Crystal & Symmetry & Functional & γ (most stable face and termination) [J/m²] & Work function ϕ of the energetically favoured termination of the easiest-to-form crystal face [eV] \\
\hline
SrSc7As4S4 & Pmmm & r2SCAN & 0.54 & 1.76 \\
Ac6AsS5 & P-3m1 & r2SCAN & 0.64 & 1.85 \\
TiMnSn4 & P6222 & r2SCAN & 0.62 & 4.55 \\
Hf4C3 & Pm-3m & r2SCAN & 1.75 & 3.36 \\
BaYPt4 & R-3m & r2SCAN & 0.65 & 1.87 \\